VWO4 in P-1, No. 2 was studied in r2SCAN+U, where its unsigned on-site spin magnetic moment (V, w/ SOC) equals 1.53 Bohr magnetons and its unsigned on-site spin magnetic moment (W, w/ SOC) equals 0.40 Bohr magnetons.
Hf2Zn3Al in P6_3/mmc, No. 194 was studied in r2SCAN, where its unsigned on-site spin magnetic moment (Hf, w/ SOC) equals 0.45 Bohr magnetons and its total spin moment (SOC included) equals 1.53 μB per formula unit.
LaGdTl6 in P4/mmm was studied in r2SCAN, where its unsigned on-site spin magnetic moment (Gd, w/ SOC) equals 7.20 Bohr magnetons.
Within r2SCAN+rVV10, Ag2AmBr8 in C2/m, No. 12 is found to have an unsigned on-site spin magnetic moment (Am, w/ SOC) of 5.23 Bohr magnetons.